Computed values

Si3N4 on polar GaN surfaces, Si atom (bonded to 2 N at 1.76 to 1.77 Å and 2 Si at 2.41 to 2.48 Å; 1.8 Å from the defect's centre; 4.5 Å into the amorphous Si3N4 from the interface at the Ga face (0001) of GaN) at an N vacancy (charge -1; 5.1 Å into the amorphous Si3N4 from the interface at the Ga face (0001) of GaN) in a stack by HSE06 ΔSCF (remark: atoms' shifts narrowly missed their lab check; one small model of the interface; includes a wider rearrangement of the stack; atoms move off their sites; a lower structure may be missing; the frozen core made Si's shifts 12% too large in test molecules) -> E_B(Si 2p, with defect) − E_B(Si 2p, same atom without defect) -1.60 eV
hexagonal Ru (P63/mmc, hexagonal), cleavage through a sheet of Se on Ru sites in the (0001) plane, 3.95 Se per nm² or 1 per 4 primitive cells of the plane, neutral cell, cut between atomic planes 2.13 Å apart by r2SCAN+rVV10 on r2SCAN geometries (remark: the same calculation in r2SCAN missed its lab check) -> segregation energy per Se atom from the bulk to the relaxed fracture surface (negative for an embrittler) -2.99 eV, relative change in relaxed cleavage energy compared with the pristine crystal -28.9 %
pristine Rh(111), ordered monolayer of the sulfonic acid C8H18O3S (R-SO3H → RSO3* + ½ H2, R = octyl), 3.22 molecules per nm², 1 per cell by rev-vdW-DF2 (remark: not checked against measurements) -> reaction energy per molecule relative to the uncoated surface and gas-phase molecules (negative = favorable) -1.64 eV, ΔE_rxn per unit area (vs uncoated surface + gas, negative if exothermic) -5.3 eV/nm², substrate workfunction (WF) before SAM deposition 5.46 eV
alpha-Al2O3 (R-3c), F on O's site next to Mg on Al's site, charge +1, spin 1/2, about C1 symmetry, nucleus: Mg with 1 F at 1.93 Å and 5 O at 1.93 to 2.22 Å, part of the defect, 2.22 Å from the atom with the most spin by HSE06 (remark: HSE06, which gave the structure, may spread the hole too far) -> ²⁵Mg nuclear quadrupole coupling constant 16.7 MHz, asymmetry parameter η 0.21, site spin magnetisation (Voronoi-cell integration) 0.005 electrons, s-orbital spin population in the atom's PAW sphere -0.001 electrons, d-projected spin magnetization within the atom's PAW sphere 0.001 electrons
adlayer of atomic H on Al-terminated D023-ZrAl3(110), 1.47 nm² cell by r2SCAN+rVV10//rev-vdW-DF2 (remark: not checked against measurements; lies above a mixture of thinner and denser layers in rev-vdW-DF2) -> E_f per adsorbate at 10.2 nm⁻² (average, referenced to H2(g)) -0.17 eV, E_f per adsorbate at 14.3 nm⁻² (average, referenced to H2(g)) -0.11 eV, E_f per adsorbate at 16.3 nm⁻² (average, referenced to H2(g)) -0.10 eV
C (Fd-3m), Mn on C's site, net spin 1 μB at charge 0 and 0 μB at charge -1 by HSE06 (remark: such values missed their lab check) -> reorganization energy in charge state 0, from the optimized geometry of charge state -1 0.03 eV, electron–phonon coupling strength (Huang–Rhys factor) in charge state 0, from the geometry of charge state -1 0.31, effective vibrational quantum ħΩ at charge 0 along the generalized coordinate Q between charge states 0 and -1 95 meV, reorganization energy in charge state -1, from the optimized geometry of charge state 0 0.03 eV, electron–phonon coupling strength (Huang–Rhys factor) in charge state -1, from the geometry of charge state 0 0.32, effective vibrational quantum ħΩ at charge -1 along the generalized coordinate Q between charge states 0 and -1 97 meV
pristine (0001) facet of β-phase Si3N4, surface Si atom (bonded to 3 N, and to O of the adsorbate; 0.2 Å below the adsorbate-free surface's top heavy atom) beside reacted Mo(CO)6 (split into C5MoO5 (on N and Si) and CO (on N and Si)), coverage 0.67 per nm² by r2SCAN on r2SCAN+rVV10 geometries (remark: the surface is metastable, as it has a lower form; other products may be lower) -> Bader atomic charge q(Si) in the electronic ground state 3.10 e, q_Bader(Si) with the core hole (hole charge included) 3.07 e
CoCl2(10-14) with a single CoCl2 unit added, reaction Co* + 2 Cl* + CH3OH(g) → CoCl(OCH3)(g) + HCl(g) at the added Co atom (originally bonded to 4 Cl), 1.49 nm² cell by RPBE//r2SCAN+rVV10 (remark: r2SCAN+rVV10 missed its lab check on which materials etch; its electronic state is in doubt) -> ΔE_overall per atom removed 0.94 eV
Be at an Zr site in a-Zr41Si11N48, mean over sites by r2SCAN (remark: not checked against measurements; a learned potential made the glass; other atoms move most in some hops; some hops don't start from their lowest state; sites were chosen for an easy hop of the host's atom) -> jump barrier into an adjacent zirconium vacancy 0.89 eV
baddeleyite (O2Zr), silver on the zirconium site, charge 0, spin 1/2, about C1 symmetry, nucleus: Zr with 7 O at 2.08 to 2.18 Å, 2.08 Å from the atom with the most spin by DD-PBE0 on HSE06 geometries (remark: a lower, rearranged state exists; the isotropic part lacks core polarization) -> anisotropic component (A∥ − A_iso)/2 of the ⁹¹Zr hyperfine tensor -0.47 MHz
bare GaAs(110), reaction MeOH → OMe* + H* (dissociative adsorption), 1.35 nm² cell by transition-state theory on ωB97M-V//r2SCAN+rVV10 (remark: r2SCAN+rVV10 missed its lab check on barriers) -> log₁₀ of the first-order rate constant for reaction from the adsorbed state, in s⁻¹, at 400 °C 1.2
gaseous Ru(CO)4(py), name: tetracarbonyl(pyridine)ruthenium by ωB97X-D3(BJ) -> Ru Hirshfeld charge 0.16 e, lowest carbonyl ligand Hirshfeld charge q(CO) -0.12 e, Hirshfeld charge of the most positive CO ligand -0.05 e, Hirshfeld charge of the py ligand 0.24 e
GaN(10-10) with 1 ML of OH on Ga and 1 ML of H on N (1 ML = one per top-layer atom of that element), Si atom (in C3H9Si; bonded to 3 C, and to O of the surface) of reacted SiMe3Cl (split into C3H10OSi (with OH from the slab, with no bond to the surface) and Cl (on Ga)), coverage 1.01 per nm² by r2SCAN ΔSCF on r2SCAN+rVV10 geometries (remark: its lab check passed, but had no case like this; other products may be lower) -> Si 2p3/2 core ionization energy (relative to the vacuum level of the surface with no adsorbate, calibrated using one experimental peak) 105.30 eV
the aqueous cleavage of the Ga-O bond of Ga(OH)2(H2O)-OIn(OH)2(H2O) (a cluster model of an oxide of In, Ga, Zn or Sn, such as IGZO or ITO) by H2O2 (keeping its O-O bond), 3 further explicit waters, etchant at 1 mol/L, a path on which the metal first binds the new group by r2SCAN-D4/SMD//B3LYP-D4 (remark: this method missed its lab check; the change with temperature is unreliable; the metal has fewer neighbors than in many solids, so may react far more easily than its film; the metal may hold too few waters; ωB97M-V's barriers on metals are below measured ones; forms with a further bridge, which can be much lower, were left out) -> log10 of the pseudo-first-order Eyring rate constant per bond in s⁻¹ at 80 °C and 1 mol/L etchant 7.1
pair of neutral Os and Hg atoms in vacuum, lowest electronic state found, relative to the separate atoms by scalar-relativistic ωB97M-V (remark: not checked against measurements; lacks spin-orbit coupling, which matters here) -> interatomic potential at 2 Å 4.880 eV, interatomic potential at 2.2 Å 1.872 eV, interatomic potential at 2.4 Å 0.534 eV, interatomic potential at 2.6 Å 0.059 eV
Ga2O3 (amorphous), Ga atom (bonded to 5 O; 3.73 Å from the defect) at interstitial H (charge +1; as a hydroxyl; nearest metals Ga at 2.4 Å, Ga at 2.5 Å, Ga at 2.7 Å, Ga at 3.0 Å and Ga at 3.5 Å) by LAK on r2SCAN geometries (remark: such values missed their lab check; a learned potential made the glass; includes a lasting rearrangement of the glass) -> ⁷¹Ga quadrupolar coupling constant C_Q -25.9 MHz
BN (F-43m), Si on B's site, net spin 1 μB at charge 0 and 0 μB at charge -1 by HSE06 (remark: one charge is never the lowest (negative U); such energies were too low in their lab check) -> Franck-Condon photoionization energy for electron release from charge -1 3.24 eV, vertical emission energy for radiative hole capture at charge state -1 2.55 eV
antiferroelectric O3PbZr, tin on the lead site, on the 4g site with 4 O neighbours at a mean 2.50 Å by HSE06 (remark: a charge may not be stable; the host's gap is unsure) -> (0/−4) defect level above the top of the valence band 3.64 eV, (0/−4) defect level below the bottom of the conduction band 0.28 eV
single silicon atom on a suspended graphene membrane with one six-membered ring removed and the 6 pore-rim atoms replaced by oxygen, at the transition state for passing through by r2SCAN+rVV10 (remark: bonds of the sheet break open; within the noise) -> 3rd highest harmonic normal-mode frequency of the guest with all host atoms frozen 88 cm^-1
Al_2 on clean rutile TiO2(110), lowest form found, unreacted with the surface by r2SCAN+rVV10 (remark: this method missed its lab check; an atom lies within the surface; the lowest form lies wholly beneath the top layer; the intact adatom is only metastable; depends on the slab's thickness) -> average adatom–adatom binding energy per atom of the cluster, isolated-adatom reference (positive = attractive) -0.04 eV, energy to remove one atom from the cluster as an isolated adatom -0.08 eV
first transition state in the aqueous cleavage of the Hf-O bond of Hf(OSiH3)2(OH)-OSiH3 (a cluster model of a silicate of Hf) by HF2⁻, 3 further explicit waters, etchant at 1 mol/L, a path on which the metal first binds the new group; at this point: Hf-F forms by B3LYP-D4/C-PCM -> d(Hf–O) for the bond to the leaving group 2.022 Å, magnitude of the unstable-mode frequency 135 cm^-1, d(Hf–F) of the forming bond 2.789 Å, attack angle relative to the bond to the leaving group 135 deg
amorphous In-Ga oxide (In:Ga = 3:1), In atom (bonded to 5 O; to 6 O without the defect; 2.59 Å from the defect) at an O vacancy holding one H (charge +1; as H on metal; the missing O was bonded to 4 In; nearest metals In at 2.2 Å, In at 2.4 Å, In at 2.6 Å, In at 2.7 Å and Ga at 2.9 Å) by LAK on r2SCAN geometries (remark: such values missed their lab check, which had only other elements; a learned potential made the glass) -> ¹¹⁵In NMR quadrupolar coupling parameter C_Q 166 MHz
added germanium atom in sp²-hybridized amorphous BN, Fermi level at mid-gap by PBEsol on r2SCAN geometries (remark: not checked against measurements; the glass is a bond-switching model; no lower charge was tried; the guest binds to a flaw of the glass in some cells) -> q of the most stable charge state 0.00 e
O vacancy with 2 N in place of 2 O beside it near the interface of orthorhombic Hf0.5Zr0.5O2(100) on amorphous SiO2, 0.7 Å into the orthorhombic Hf0.5Zr0.5O2 from interface 1 by r2SCAN (remark: one site in one model; involves a charge at which two N have bonded as N2 or its anion; the defect moves or rebonds away from this site; includes a wider rearrangement of the stack; its depth differs with its charge; the same calculation in HSE06 missed its lab check) -> position of the +6/+4 level above the valence-band top of orthorhombic Hf0.5Zr0.5O2 0.78 eV